{"formula": "HfO2 (amorphous) contacted on both sides by Ti3AlC(001)", "case": "O atom (bonded to 1 Ti at 2.01 Å and 2 Hf at 2.02 to 2.16 Å; 2.8 Å from the defect's centre; 2.2 Å into the amorphous HfO2 from the electrode's outer plane) at C on O's site (0.4 Å outside the electrode's outer plane) in a stack", "xc": "LAK ΔSCF on r²SCAN geometries", "remark": "atoms' shifts narrowly missed their lab check; one small model of the interface; includes a wider rearrangement of the stack; atoms move off their sites; the stack's own moments are left out", "core-level O 1s binding-energy shift (relative to the same atom without the defect) [eV]": -0.44}
{"formula": "tetragonal ZrSiO4", "sg": "I4_1/amd, #141", "case": "F incorporated on the O sublattice paired with P incorporated on the Si sublattice (FO–PSi), charge 0, atom: O with 1 P at 1.57 Å and 2 Zr at 2.24 to 2.27 Å, 1.6 Å from the defect", "xc": "HSE06 ΔSCF on r²SCAN geometries", "remark": "such values missed their lab check", "core-level O 1s binding-energy shift (relative to the perfect crystal) [eV]": 0.60}